Computed values

PBE run on trigonal Ge₆Si₅C (P3m1, no. 156) finished: density of states within about 0.4 eV of the Fermi energy = 0.076 states/eV per atom
AM05 run on monoclinic W₂MoGeSi₅ (Cm, no. 8) finished: density of states within about 0.4 eV of the Fermi energy = 0.140 states/eV per atom
r2SCAN run on rhombohedral PdCu₃ (R-3m, no. 166), zinc-on-palladium substitution, biaxial ε_∥ = -1% on (111), 25% Zn finished: density of states within about 0.4 eV of the Fermi energy = 0.270 states/eV per atom
AM05 run on Nb6AlGa (Pm-3), neutral Al-on-Ga antisite, 32-atom cell finished: density of states within about 0.4 eV of the Fermi energy = 1.266 states/eV per atom